Calculated properties

Compound, Case, Method, Remark, Result
HfI4 on an initially clean (100) surface of TiN, "non-dissociative adsorption, θ = 0.86 nm⁻²", vdW-DF2, -, minimum Hf-N distance between adsorbate Hf and surface N 2.07 Å
"polar orthorhombic Hf0.5Zr0.5O2 whose cation sites are 6.25% Al and 6.25% Gd, with 3.12% of the O sites vacant to compensate", "σ = 0, Hf14Zr14Al2Gd2O62 SQS (one configuration), monodomain, direction 1 = longest axis, direction 3 = +P defined from the fluorite structure", LDA, not checked against measurements, piezoelectric coefficient e31 0.85 C m⁻²; piezoelectric coefficient e32 -1.85 C m⁻²; piezoelectric coefficient e15 -0.37 C m⁻²; piezoelectric coefficient e24 1.50 C m⁻²